Calculated properties

Ir<sub>2</sub>Si<sub>3</sub> (P-3m1, no. 164) / PET-OMat-S (machine-learned potential) / arithmetic mean of the Voigt and Reuss shear moduli: 47.35 GPa / modulus of elasticity (Hill average): 130.8 GPa / c<sub>11</sub>: 276.8 GPa / c<sub>12</sub>: 165.0 GPa / c<sub>13</sub>: 156.5 GPa / c<sub>33</sub>: 193.1 GPa